Computed values

We ran DFT (PBE) on HfBaO2S (P4mm, #99) and found that its ρ is 6.269 g/cc, its average nearest-neighbor distance ⟨d_NN⟩ is 2.288 Å, its cell length a is 4.040 Å, its c-axis lattice parameter is 6.166 Å and its mean Hf-site bond distance (CN = 3) is 2.092 Å.